DFT results

Crystal; Space group; Theory; Formation energy [eV per atom]
Zr2Ni3Si4; Cmce; PBE; -0.80